DFT results

bare amorphous HfO$_{2}$ substrate, reaction Ru(tmm)(CO)3 → Ru(tmm)(CO)2* + CO (Ru(tmm)(CO)3 = tricarbonyl(trimethylenemethane)ruthenium) at a full inhibitor layer of aniline (bound by aniline → C6H6N* + H*; 1.7 per nm²), surface cell area 1.19 nm² / HSE06-D3(BJ)//r2SCAN+rVV10 (remark: not checked against measurements; an unconfirmed saddle; one patch of a glass that a learned potential made) / saddle-point energy relative to the isolated reactants: 1.13 eV / energy barrier with respect to the adsorbed state: 2.03 eV / shift of the transition-state energy by the inhibitor, inhibited less uninhibited surface, each at its best site: 0.90 eV
clean W(110) surface, reaction [C6H5N]H* + AlEt3 → [C6H5N]AlEt2* + C2H6 (AlEt3 = triethylaluminium) at a full inhibitor layer of aniline (bound by aniline → C6H6N* + ½ H2; 2.7 per nm²), surface cell area 1.48 nm² / r2SCAN+rVV10 (remark: not checked against measurements) / saddle-point energy relative to the isolated reactants: -0.30 eV / energy barrier with respect to the adsorbed state: 1.12 eV / ΔE$_{rxn}$ (separated reactants → adsorbed products): -1.72 eV / reaction energy between isolated reactants and isolated products: -1.33 eV
bare Ru(0001), reaction Hf(NMe2)4 → Hf(NMe2)3* + NMe2* (Hf(NMe2)4 = tetrakis(dimethylamido)hafnium) at a full inhibitor layer of pentanenitrile (bound by BuCN → C5H8N* + ½ H2; 2.5 per nm²), 1.57 nm² cell / r2SCAN+rVV10 (remark: not checked against measurements; an unconfirmed saddle; the inhibitors move aside, over an unknown barrier) / saddle-point energy relative to the isolated reactants: 0.51 eV / energy barrier with respect to the adsorbed state: 1.38 eV / shift of the transition-state energy by the inhibitor, inhibited less uninhibited surface, each at its best site: 3.71 eV
clean Cu(100) surface, bis(ethylcyclopentadienyl)ruthenium adsorbed on a full inhibitor layer of butanethiol (bound by BuSH → C4H9S* + ½ H2; 5.9 per nm²), 1.01 nm² surface unit cell, gas-phase pressure of 10 Pa / transition-state theory on rev-vdW-DF2//r2SCAN+rVV10 (remark: not checked against measurements; crowded by its periodic images; with estimated vibrations) / log10 of the equilibrium site occupancy (fraction of sites) by the intact molecule at 250 °C, neglecting reactions: -9.0
OH-terminated amorphous SiO$_{2}$ (4.1 OH nm⁻²), SiH2I2 adsorbed on a full inhibitor layer of (dimethylamino)trimethylsilane (bound by SiMe3(NMe2) + H* → SiC3H9* + C2H7N; 2.8 per nm²), less one molecule per cell,, surface cell area 1.45 nm² / r2SCAN+rVV10 (remark: not checked against measurements; one patch of a glass that a learned potential made; the slab has a lower form) / E$_{ads}$ of the molecule (negative = bound): -0.51 eV
bare TiN(100), MoCl5 adsorbed on a full inhibitor layer of 1-octanethiol (bound by OctSH → C8H17S* + ½ H2; 5.6 per nm²), less one molecule per cell,, 1.78 nm² cell, gas at 10 Pa / transition-state theory on r2SCAN+rVV10 (remark: not checked against measurements; the adsorbed precursor is ionized, so this holds only at about one per cell; the reference layer relaxed to a lower form; with estimated vibrations) / log10 of the equilibrium site occupancy (fraction of sites) by the intact molecule at 400 °C, neglecting reactions: -6.4
model of the native oxide film on cobalt, wurtzite CoO(0001) with bridging OH at a surface density of 5.7 nm⁻², reaction [C4H9O3P]H* + MoCl5 → [C4H9O3P]MoCl4* + HCl at a full inhibitor layer of butylphosphonic acid (bound by BuPO3H2 → PC4H10O3* + H*; 2.8 per nm²), surface cell area 1.40 nm² / rev-vdW-DF2//r2SCAN+rVV10 (remark: not checked against measurements; an unconfirmed saddle; its electronic state is in doubt; this method nearly closes the oxide's gap) / saddle-point energy relative to the isolated reactants: -1.00 eV / energy barrier with respect to the adsorbed state: 0.63 eV